First-principles data

Compound & Space group & Case & Functional & Remark & Result \\
\hline
orthorhombic K$_2$PtP$_2$ & Cmcm, No. 63 & gap: HSE06, wavelength: 589, thickness: 500 & r2SCAN+rVV10 with independent particles and HSE06's gap, where absorption reaches 1 per μm & by direct transitions alone, 0.19 eV above the indirect gap & photon energy at which absorption reaches 1 per μm 1.36 eV \\
monoclinic Hg$_3$Zn$_2$(PO$_4$)$_2$ & P2$_1$/c, No. 14 & - & r2SCAN+rVV10 with independent particles and HSE06's gap, where absorption reaches 1 per μm & by direct transitions alone, 0.30 eV above the indirect gap & photon energy at which absorption reaches 1 per μm 3.51 eV \\
molybdenite (MoS$_2$) & P6$_3$/mmc, No. 194 & - & r2SCAN+D4 with independent particles and r2SCAN+D4's gap, where absorption reaches 1 per μm & by direct transitions alone, 0.68 eV above the indirect gap & photon energy at which absorption reaches 1 per μm 1.74 eV \\
BaSrCaSeO6 & F-43m & - & r2SCAN with independent particles and HSE06's gap, where absorption reaches 1 per μm & 0.80 eV above the gap & photon energy at which absorption reaches 1 per μm 5.28 eV \\
rutile SnO2 & P42/mnm & - & r2SCAN+rVV10 with independent particles and HSE06's gap, where absorption reaches 1 per μm & 0.79 eV above the gap & photon energy at which absorption reaches 1 per μm 3.70 eV \\
SrZnO2 & Pnma & - & r2SCAN with independent particles and HSE06's gap, where absorption reaches 1 per μm & - & photon energy at which absorption reaches 1 per μm 3.90 eV \\
tetragonal LiBaP & P4/nmm, No. 129 & - & r2SCAN+rVV10 with independent particles and HSE06's gap, where absorption reaches 1 per μm & - & photon energy at which absorption reaches 1 per μm 0.80 eV \\
vacancy-ordered double perovskite Rb2SnBr6 & Fm-3m & - & an independent-particle absorption spectrum (r2SCAN, shifted to HSE06's gap) & - & photon energy at which absorption reaches 1 per μm 2.87 eV; electronic permittivity by independent particles 3.40; spread of the onset of absorption between polarisations 0.00 eV; calculated height of the onset of absorption above the band gap 0.52 eV \\
monoclinic K$_2$S$_2$O$_7$ & C2, No. 5 & - & an independent-particle absorption spectrum (r2SCAN, shifted to HSE06's gap) & by direct transitions alone, 1.24 eV above the indirect gap & photon energy at which absorption reaches 1 per μm 8.40 eV \\
orthorhombic GaTeI & Pna2$_1$, No. 33 & gap: own, wavelength: 589, thickness: 500 & r2SCAN with independent particles and rev-vdW-DF2's gap, where absorption reaches 1 per μm & by direct transitions alone, 0.17 eV above the indirect gap & photon energy at which absorption reaches 1 per μm 1.24 eV \\
monoclinic WSb$_2$O$_6$ & Pc, No. 7 & gap: HSE06, wavelength: 1310, thickness: 500 & r2SCAN with independent particles and HSE06's gap, where absorption reaches 1 per μm & by direct transitions alone, 0.45 eV above the indirect gap & photon energy at which absorption reaches 1 per μm 3.30 eV \\
orthorhombic BaHgOTe & Cmc2$_1$, No. 36 & - & r2SCAN with independent particles and vdW-DF-cx's gap, where absorption reaches 1 per μm & - & photon energy at which absorption reaches 1 per μm 0.75 eV \\
triclinic SnWO$_3$F$_2$ & P1, No. 1 & - & r2SCAN with independent particles and HSE06's gap, where absorption reaches 1 per μm & by direct transitions alone, 0.49 eV above the indirect gap & photon energy at which absorption reaches 1 per μm 3.92 eV \\
Rb2ZnO2 & I4/mmm & - & r2SCAN+rVV10 with independent particles and HSE06's gap, where absorption reaches 1 per μm & 0.92 eV above the gap & photon energy at which absorption reaches 1 per μm 4.36 eV \\
BaCdOTe & Cmc21 & gap: own, wavelength: 589, thickness: 500 & r2SCAN with independent particles and r2SCAN's gap, where absorption reaches 1 per μm & - & photon energy at which absorption reaches 1 per μm 2.15 eV \\
rhombohedral Na$_7$SbS$_6$ & R3, No. 146 & gap: HSE06, wavelength: 480, thickness: 500 & r2SCAN with independent particles and HSE06's gap, where absorption reaches 1 per μm & 0.59 eV above the gap & photon energy at which absorption reaches 1 per μm 2.31 eV \\
CsRbBr6 & I422 & - & r2SCAN with independent particles and HSE06's gap, where absorption reaches 1 per μm & - & photon energy at which absorption reaches 1 per μm 3.11 eV \\
triclinic Sr$_5$Hg$_7$Ti$_{12}$O$_{36}$ & P$\bar{1}$, No. 2 & - & r2SCAN with independent particles and HSE06's gap, where absorption reaches 1 per μm & - & photon energy at which absorption reaches 1 per μm 3.36 eV \\
triclinic Hg$_2$TaOF$_4$ & P$\bar{1}$, No. 2 & - & r2SCAN+rVV10 with independent particles and HSE06's gap, where absorption reaches 1 per μm & by direct transitions alone, 0.69 eV above the indirect gap & photon energy at which absorption reaches 1 per μm 2.30 eV \\
rhombohedral Ba$_2$NCl & R$\bar{3}$m, No. 166 & - & r2SCAN+rVV10 with independent particles and HSE06's gap, where absorption reaches 1 per μm & 0.43 eV above the gap & photon energy at which absorption reaches 1 per μm 2.32 eV \\
trigonal BiTeI & P3m1, No. 156 & - & r2SCAN+rVV10 with independent particles and r2SCAN+rVV10's gap, where absorption reaches 1 per μm & by direct transitions alone, 0.09 eV above the indirect gap & photon energy at which absorption reaches 1 per μm 1.56 eV \\
cubic antiperovskite K$_3$OBr & - & - & r2SCAN+rVV10 with independent particles and r2SCAN+rVV10's gap, where absorption reaches 1 per μm & - & photon energy at which absorption reaches 1 per μm 1.40 eV \\
triclinic Zn$_6$Ge$_3$Se$_5$S$_7$ & P1, No. 1 & - & r2SCAN with independent particles and HSE06's gap, where absorption reaches 1 per μm & - & photon energy at which absorption reaches 1 per μm 2.53 eV \\
tetragonal Ca$_3$SnTe$_4$ & I4/mmm, No. 139 & - & r2SCAN+rVV10 with independent particles and HSE06's gap, where absorption reaches 1 per μm & - & photon energy at which absorption reaches 1 per μm 1.17 eV \\